First-principles data

KLi2SbSe2S2 (space group #42) by r²SCAN → mean electronic relative permittivity 4.476, long-wavelength refractive index (mean over directions) 2.116
CrMo2Fe6Si3 (space group #71) by HSE06 → density of states within about 0.4 eV of the Fermi level 0.197 states/eV per atom, spin polarisation near the Fermi level 72.91 %, largest spin moment on one atom 2.374 μB
SrAgZnGe2 (space group #119) by AM05 → density of states within about 0.2 eV of the Fermi level 0.232 states/eV per atom
TiSnS4 (space group P-3m1), +1.5% biaxial strain in the (0001) plane by PBEsol on HSE06 bands with spin–orbit coupling → electron mobility at 300 K (mean over directions) 13.21 cm²/(V s), electron mobility at 300 K (in the strained plane, on average) 17.92 cm²/(V s), electron mobility at 300 K (normal to the strained plane) 3.810 cm²/(V s), hole mobility at 300 K (mean over directions) 19.03 cm²/(V s), hole mobility at 300 K (in the strained plane, on average) 10.56 cm²/(V s), hole mobility at 300 K (normal to the strained plane) 35.97 cm²/(V s)
Ga2Al2N3P (space group #156), +2.4% [1-100] uniaxial strain, lateral dimensions fixed by HSE06 → density of states within about 0.2 eV of the Fermi level 0.027 states/eV per atom
Al2BPAs2 (space group #156) by r²SCAN → volume 19.1 Å³ per atom
Mg3N2 (space group R-3c), -0.5% uniaxial strain along [0001] by PBEsol → energy relative to the unstrained cell 0.180 meV/atom, uniaxial stress, positive in tension -0.874 GPa
InAl2P2As (space group #119), under uniaxial strain of -2.4% in the [110] direction by GFN1-xTB (tight binding) → volume 22.7 Å³ per atom
SrSnO3 (space group #63), under uniaxial strain of +1.6% in the [100] direction by r²SCAN → lattice constant a 3.238 Å, lattice constant b 10.73 Å, lattice constant c 7.697 Å, density 6.313 g/cm³, mean distance to the nearest neighbour 2.174 Å, shortest distance from Sr to its first shell of neighbours 2.496 Å [expt.: unstrained SrSnO3 (orthorhombic, Pnma): density 6.56 g/cm³ (powder, X-ray density)]
wurtzite ZnTe, +1% biaxial strain parallel to (11-20) by r²SCAN → lowest optical phonon at the zone centre (negative if imaginary) 43.50 cm⁻¹
K2La2SSe3 (space group #156) by GW (G0W0@r²SCAN) → calculated smallest direct gap 3.984 eV
NiCo4 (space group #87) by PBEsol+DMFT → largest lasting moment of a d shell in the paramagnet 0.876 μB, largest instantaneous moment of a d shell 1.646 μB, mass enhancement of the quasiparticles 2.449